Simulation summary

Task: estimate the r²SCAN result for an extra Ru atom in amorphous Al3O3N (charge +1, mean over cells' lowest sites) (remark: a learned potential made the glass).
Answer: atoms-in-molecules (AIM) charge on Ru 0.36 e and net magnetic moment (spin) 1 Bohr magnetons

Q: What does rev-vdW-DF2 give for an ordered monolayer of the thiol C18H38S (R-SH → RS* + ½ H2, R = octadecyl) on clean Cu(111) single-crystal surface (coverage 5.21 molecules nm⁻², 2 per surface cell) (remark: not checked against measurements)?
A: The WF of the uncoated surface is 5.07 eV.

Q: What does HSE06 (relaxed in HSE06) give for interstitial O in amorphous InGaZnO4 of low density (5.24 g/cm³) (at a site where it rests at charge 0 as a peroxide ion, with O bonded to Zn at 1.96 Å, Zn at 2.10 Å, In at 2.23 Å, and O bonded to Zn at 2.01 Å, In at 2.32 Å) (remark: a learned potential made the glass; not checked against measurements, and a related check on crystals missed; the RPA puts such levels lower in energy; one site in one model)?
A: The (0/2−) CTL below the CBM is 1.00 eV.

Task: estimate the scalar-relativistic MP2 result for the magnesium–lanthanum neutral-atom pair in isolation (lowest-energy state found, zero impact parameter, as a function of c.m. collision energy) (remark: not checked against measurements; less sure, as one determinant describes the pair poorly).
Answer: closest-approach distance at 1 eV 2.497 Å

Q: What does r2SCAN+rVV10 give for the reaction Hf-N + NH3 → Hf-NH2 + H-N of one molecule with one Hf-N bond in amorphous-phase Hf2Si2O5N2 (transition structure for one typical scissile bond (originally 2.33 Å), attack at Hf bearing 6 O and 1 N, leaving-group N attached to 1 Si and 3 Hf at 90°, 101° and 114° to the intact bond) (remark: a learned potential made the glass; other bonds change too)?
A: The imaginary frequency (rest of the glass fixed) is 722 cm⁻¹, the d(Hf–N) between the attacked and leaving atoms is 3.57 Å, the distance of the molecule's nitrogen atom from the attacked hafnium atom is 2.08 Å, the distance between the N of the molecule and the transferred H is 1.25 Å and the N···H distance (leaving atom to transferred atom) is 1.30 Å.

Task: estimate the r2SCAN + transition-state theory with a kT/h prefactor result for a near-interface O vacancy in a-Al2O3/β-Ga2O3(-201) (1.1 Å into the β-Ga2O3 from interface 1, total charge +1, reaction: H in the O vacancy → the vacancy + H on a nearby anion) (remark: one path at one site in one model; not checked against measurements).
Answer: log10 of the ZPE-corrected forward rate constant in s⁻¹ at 125 °C -5.5 and log10 of the ZPE-corrected forward rate constant in s⁻¹ at 400 °C 2.2

Q: What does optB88-vdW//rev-vdW-DF2 give for CH2CCCH2CHC* + O* → CH2CCCHCHC* + OH* on Ir(211) (remark: not checked against measurements)?
A: The ΔEr (each adsorbed species calculated separately) is 0.05 eV.

Task: estimate the r2SCAN+rVV10 result for single Rh atom on free-standing monolayer 1H-MoS2 with a single Mo vacancy (adsorption minimum, periodically repeated 80-atom sheet).
Answer: top filled electronic level, measured from the vacuum level on the side where the atom sits -5.48 eV and E_LUMO − E_vac (atom side) -5.01 eV

Task: estimate the DD-r2SCAN result for the B_N defect in cubic boron nitride (No. 216) (minimum-energy configuration at every charge state) (remark: the spin is unsure; not checked against measurements).
Answer: (0/−) CTL above the VBM 2.96 eV, pressure coefficient of ε(0/-1) − EV 2 meV/GPa and d[EC − ε(0/-1)]/dP 2 meV/GPa

Q: What does PBEsol ΔSCF on r2SCAN+rVV10 geometries give for a C atom (bonded to 3 H and F) of intact adsorbed CH3F on adsorbate-free Si(100) with buckled Si-Si dimers in a p(2×2) arrangement (adsorbed at a surface density of 0.85 × 10¹⁴ per cm²) (remark: not checked against measurements; less sure, as electrons probably drifted into a level that the hole pulls down)?
A: The chemical shift of the carbon 1s binding energy relative to carbon bound to 3 H and F in CH3F vapour is -1.41 eV.

Q: What does r2SCAN+rVV10 give for a regular Si-O bond near the interface of SiO2 on Si0.75Ge0.25(001) strained to Si (0.6 Å into the Si0.75Ge0.25 from interface 1, total charge 0, reaction: Si-O + H2 → Si-H + H-O) (remark: one path at one site in one model; not checked against measurements)?
A: The reverse barrier is 0.60 eV.

Q: What does rev-vdW-DF2//r2SCAN+rVV10 give for the removal of one surface atom as Al(g) on initially clean Al(100) after adsorption of 18.9 H atoms per nm² (1.27 nm² slab cell) (remark: not checked against measurements; an upper bound)?
A: The removal energy of the most easily removed site found, with surface species providing any ligands is 3.44 eV.

Task: estimate the r²SCAN result for a Ga atom (bonded to 4 O; 3.95 Å from the defect) at an O vacancy (charge +2; the missing O was bonded to 1 Ga and 3 Zn; nearest metals Zn at 2.1 Å, Ga at 2.3 Å, Zn at 2.5 Å, Zn at 2.6 Å and Zn at 3.1 Å) in a-In–Ga–Zn–O with cation ratio In:Ga:Zn = 1:3:6 (remark: such values missed their lab check; a learned potential made the glass; includes a lasting rearrangement of the glass).
Answer: ⁷¹Ga quadrupole coupling C_Q (eQV_zz/h) -11.5 MHz and η (EFG) 0.51

Q: What does r2SCAN ΔSCF on r2SCAN+rVV10 geometries give for an S atom (in C2H5S; bonded to C, and to Si of the surface) of the adsorbed product of the step OH* + EtSH → SEt* + H2O on amorphous SiO2 with 4.1 OH per nm² (coverage 0.69 per nm²) (remark: its lab check passed, but had no case like this; one small patch, and a learned potential made the glass; the surface is metastable, as it has a lower form; the product may have lower forms)?
A: The S 2p3/2 core-electron binding energy (CEBE) from the adsorbate-free substrate's vacuum level on a scale anchored to one measured line is 168.36 eV.

Q: What does scalar-relativistic ωB97M-V give for the Cs + Cs system (two neutral atoms in free space) (lowest state found, referenced to the free atoms) (remark: not checked against measurements)?
A: The interaction energy ΔE_int at 0.8 Å is 829.0 eV, the interaction energy ΔE_int at 0.9 Å is 541.4 eV, the interaction energy ΔE_int at 1 Å is 363.5 eV, the interaction energy ΔE_int at 1.1 Å is 253.1 eV, the interaction energy ΔE_int at 1.2 Å is 181.6 eV and the interaction energy ΔE_int at 1.3 Å is 132.9 eV.

Task: estimate the r²SCAN result for an O atom (bonded to 1 In, 1 Ga and 1 Zn; 2.53 Å from the defect) at an O vacancy (charge 0; the missing O was bonded to 2 Ga and 1 Zn; nearest metals Ga at 1.4 Å, Ga at 1.7 Å, Zn at 2.0 Å, Zn at 3.0 Å and In at 3.2 Å) in a-In–Ga–Zn–O with cation ratio In:Ga:Zn = 2:1:2 (remark: such values missed their lab check; a learned potential made the glass).
Answer: ¹⁷O quadrupolar coupling constant C_Q 4.87 MHz and η (EFG) 0.49

Q: What does RPBE//rev-vdW-DF2 give for Ta2P (Pnnm) (remark: not checked against measurements)?
A: The ΔGf(200 °C) in the harmonic approximation, relative to solid Ta and black P is -0.705 eV atom⁻¹, the ΔGf(300 °C) in the harmonic approximation, relative to solid Ta and black P is -0.699 eV atom⁻¹ and the ΔGf(400 °C) in the harmonic approximation, relative to solid Ta and black P is -0.692 eV atom⁻¹.

Task: estimate the optB88-vdW//rev-vdW-DF2 result for the transfer of one hydrogen atom from SiH4* to the surface, leaving SiH3*, on Cl-modified CoSi(100) (Co/Si-terminated, 8.5 preadsorbed Cl/nm²) (slab cell with a surface area of 1.17 nm²) (remark: not checked against measurements; the surface itself rearranges).
Answer: ΔEr (each adsorbed species calculated separately) 0.55 eV

Task: estimate the RPBE//rev-vdW-DF2 result for the reaction Ir(Me-amd)* → Ir* + Me-amd* on Si-terminated IrSi(011) (axes b < a < c) (Me-amd: N,N'-dimethylacetamidinate) (remark: this method puts whole depositions too far uphill).
Answer: ΔEr (each adsorbed species calculated separately) 0.21 eV

Task: estimate the LDA result for polar orthorhombic HfO2 (space group 29) with cation-site Sc at 18.8% and compensating O vacancies on 4.69% of the O sublattice (no applied stress, one SQS realization with cell contents Hf26Sc6O61) (remark: not checked against measurements; the polar phase is strongly distorted; a more distorted form of the stress-free polar phase is lower).
Answer: unit-cell dimension a 5.099 Å, unit-cell parameter b 4.993 Å and unit-cell dimension along the c axis 5.012 Å

Q: What does ωB97M-V//PBE0-D3(BJ) give for the gas-phase reaction InCl3(NH3) → InCl3 + NH3 (remark: this method missed its lab check)?
A: The bond dissociation enthalpy at 298 K is 120.6 kJ mol⁻¹, the ΔrG (298 K, 1 bar) is 81 kJ mol⁻¹, the ΔrG (500 K, 1 bar) is 53 kJ mol⁻¹ and the ΔrG (700 K, 1 bar) is 25 kJ mol⁻¹.

Task: estimate the HSE06 ΔSCF on r2SCAN+rVV10 geometries result for a surface N atom (bonded to H and Si, and to Hf of the adsorbate; accepting an H bond from N; 0.1 Å above the adsorbate-free surface's top heavy atom) beside the adsorbed product of the step N-H* + Hf(NEt2)4 → N-Hf(NEt2)3* + HNEt2 on β-Si3N4(0001) (6.0 NH2/nm², 6.0 NH/nm²) (adsorbed at a surface density of 0.67 × 10¹⁴ per cm²) (remark: its lab check passed, but had no case like this; the product may have lower forms).
Answer: N 1s core-electron binding energy (CEBE) from the adsorbate-free substrate's vacuum level on a scale anchored to one measured line 400.40 eV and nitrogen 1s core-electron binding energy shift (ΔCEBE) from the same level in the substrate -0.04 eV

Q: What does rev-vdW-DF2//r2SCAN+rVV10 give for TMSCl on clean GaN(10-10) (coverage 1.01 per nm², reacted: split into SiC2H6Cl (on Ga and N) and CH3 (on Ga), 1 Si-C bond opened) (remark: not checked against measurements; other products may be lower)?
A: The reaction energy for chemisorption from the gas, with reaction at the surface (negative = exothermic) is -2.43 eV.

Task: estimate the r2SCAN+rVV10 result for the reaction Ta-N + H2O → Ta-OH + H-N of one molecule with one Ta-N bond in amorphous-phase Ta3N5 (a single typical 2.17 Å bond between the attacked Ta (bound to 7 N) and the leaving N (bound to 3 Ta, angles to the bond 98° and 100°)) (remark: a learned potential made the glass; other bonds change too; the molecule falls apart with no barrier; the attacked bond doesn't fully break).
Answer: zero-point vibrational energy correction to the reaction energy (isolated molecule and bare glass as reactants) 0.09 eV